Calculated properties

[HISS] Si, defect pair of a substitutional Zn dopant and the Co interstitial (Zn(Si)–Co(i)), net magnetization 0 μB (q = +1), 1 μB (q = 0) (remark: may be a broken-symmetry spin state; the spin is unsure; such barriers missed their lab check, and real ones can be far lower): electron capture barrier from Marcus theory (initial charge state +1) = 2.01 eV, non-radiative hole-capture barrier by Marcus theory, starting from charge state 0 = 0.00 eV
[HSE06 hybrid DFT] In1 P1, P self-interstitial (P(i)), net magnetization 0 μB (q = +1), 1 μB (q = 0) (remark: other motions may carry the capture; one vibration describes it poorly; from an extrapolated curve; such barriers missed their lab check, and real ones can be far lower): non-radiative hole-capture barrier by Marcus theory, starting from charge state 0 = 0.00 eV
[DD-r²SCAN] monoclinic Ga2O3, Ca on the Ga site (CaGa), Ga site with O coordination number 6 and average bond distance 2.00 Å, supercell moment 1 μB for charge 0, 0 μB for charge -1 (remark: the carrier changes its orbital on the way; the host also self-traps holes; such barriers missed their lab check, and real ones can be far lower): non-radiative hole-capture barrier by Marcus theory, starting from charge state -1 = 0.01 eV
[HSE06 hybrid DFT] monoclinic ZrO2 (P21/c), C interstitial (C(i)), net magnetization 1 μB (q = -3), 0 μB (q = -4), metastable geometry for q = -4 (remark: one charge is never the lowest (negative U); the same atoms are lower as another defect; the host also self-traps holes; such barriers missed their lab check, and real ones can be far lower): non-radiative hole-capture barrier by Marcus theory, starting from charge state -4 = 1.55 eV
[DD-r²SCAN] C (Fd-3m), substitutional Au dopant (AuC), net magnetization 2 μB (q = -1), 1 μB (q = -2) (remark: such barriers missed their lab check, and real ones can be far lower): electron capture barrier from Marcus theory (initial charge state -1) = 0.65 eV
[HISS] Ge, P-vacancy complex (PGe–VGe), net magnetization 0 μB (q = -1), 1 μB (q = -2) (remark: the spin is unsure; other motions may carry the capture; such barriers missed their lab check, and real ones can be far lower): non-radiative hole-capture barrier by Marcus theory, starting from charge state -2 = 0.46 eV
[r2SCAN meta-GGA] As1 Ga1, Mo interstitial (Mo(i)), net magnetization 2 μB (q = +2), 1 μB (q = +1) (remark: such barriers missed their lab check, and real ones can be far lower): electron capture barrier from Marcus theory (initial charge state +2) = 0.67 eV, non-radiative hole-capture barrier by Marcus theory, starting from charge state +1 = 0.00 eV
[HISS] Cd1 Te1, Ru on the Cd site (RuCd), net magnetization 1 μB (q = +1), 2 μB (q = 0), metastable geometry for q = 0 (remark: a lower electronic state was found; such barriers missed their lab check, and real ones can be far lower): electron capture barrier from Marcus theory (initial charge state +1) = 0.81 eV, non-radiative hole-capture barrier by Marcus theory, starting from charge state 0 = 0.01 eV
[DD-r²SCAN] rutile TiO2 (P42/mnm), Pd on the Ti site (PdTi), net magnetization 1 μB (q = -1), 2 μB (q = -2) (remark: depends on the cell's size; the host also self-traps holes; such barriers missed their lab check, and real ones can be far lower): non-radiative hole-capture barrier by Marcus theory, starting from charge state -2 = 0.18 eV
[HISS] cubic In2O3, N interstitial (N(i)), net magnetization 0 μB (q = +3), 1 μB (q = +2) (remark: other motions may carry the capture; one vibration describes it poorly; such barriers missed their lab check, and real ones can be far lower): electron capture barrier from Marcus theory (initial charge state +3) = 0.06 eV
[HSE06 hybrid DFT] alpha-Al2O3, Be on the Al site (BeAl), net magnetization 3 μB (q = +2), 2 μB (q = +1) (remark: the spin is unsure; from an extrapolated curve; such barriers missed their lab check, and real ones can be far lower): non-radiative hole-capture barrier by Marcus theory, starting from charge state +1 = 0.11 eV
[HSE06 hybrid DFT] antiferrodistortive SrTiO3, Tc on the Ti site (TcTi), net magnetization 3 μB (q = 0), 2 μB (q = -1) (remark: depends on the cell's size; may include a distortion of the host itself; from an extrapolated curve; such barriers missed their lab check, and real ones can be far lower): electron capture barrier from Marcus theory (initial charge state 0) = 0.12 eV
[HISS] 4H-SiC, defect pair of a Si vacancy and the O interstitial (V(Si)–O(i)), at the h site of Si, total magnetic moment 0 μ_B for q = 0 and 1 μ_B for q = -1 (remark: the same atoms are lower as another defect; the spin is unsure; may be a broken-symmetry spin state; such barriers missed their lab check, and real ones can be far lower): non-radiative hole-capture barrier by Marcus theory, starting from charge state -1 = 1.40 eV
[DD-r²SCAN] Ga1 P1, P on the Ga site (PGa), net magnetization 0 μB (q = 0), 1 μB (q = -1) (remark: other motions may carry the capture; such barriers missed their lab check, and real ones can be far lower): non-radiative hole-capture barrier by Marcus theory, starting from charge state -1 = 2.23 eV
[DD-r²SCAN] m-HfO2, defect pair of Ba on the Hf site and the H interstitial (Ba(Hf)–H(i)), net magnetization 1 μB (q = -2), 0 μB (q = -3) (remark: one charge is never the lowest (negative U); the host also self-traps holes; such barriers missed their lab check, and real ones can be far lower): non-radiative hole-capture barrier by Marcus theory, starting from charge state -3 = 0.19 eV
[HISS] Hf1 O4 Zr1 (Pc), oxygen–zirconium divacancy (VO–VZr), at an O site coordinated by 1 Hf and 2 Zr (mean distance 2.11 Å), magnetic moment 1 μB in charge state +1 and 0 μB in charge state 0, metastable configuration in charge state +1 (remark: the host also self-traps holes; such barriers missed their lab check, and real ones can be far lower): non-radiative hole-capture barrier by Marcus theory, starting from charge state 0 = 0.00 eV
[DD-r²SCAN] h-BN (P63/mmc), vacancy of B, net spin 1 μB at charge 0 and 2 μB at charge -1 (remark: may be a broken-symmetry spin state; such barriers missed their lab check, and real ones can be far lower): non-radiative hole-capture barrier by Marcus theory, starting from charge state -1 = 2.03 eV
[HSE06 hybrid DFT] Ga1 In1 O4 Zn1 (P2/m), defect pair of an In vacancy and the H interstitial (V(In)–H(i)), ordered cation arrangement, at the In site with 6 O nearest neighbours, mean distance 2.19 Å, net magnetization 2 μB in charge state +2 and 1 μB in charge state +1 (remark: the same atoms are lower as another defect; one vibration describes it poorly; from an extrapolated curve; such barriers missed their lab check, and real ones can be far lower): electron capture barrier from Marcus theory (initial charge state +2) = 0.04 eV, non-radiative hole-capture barrier by Marcus theory, starting from charge state +1 = 0.14 eV
[HSE06 hybrid DFT] zinc-blende SiGe, Ag on the Si site (AgSi), ordered compound, not a random alloy, M_tot(q = +1) = 2 μB, M_tot(q = 0) = 1 μB (remark: the spin is unsure; such barriers missed their lab check, and real ones can be far lower): non-radiative hole-capture barrier by Marcus theory, starting from charge state 0 = 0.08 eV
[HISS] hexagonal La2O3, Cr on the La site (CrLa), net magnetization 5 μB (q = -2), 4 μB (q = -3) (remark: one charge is never the lowest (negative U); the spin is unsure; it has rearranged away from the named sites; from an extrapolated curve; such barriers missed their lab check, and real ones can be far lower): electron capture barrier from Marcus theory (initial charge state -2) = 0.07 eV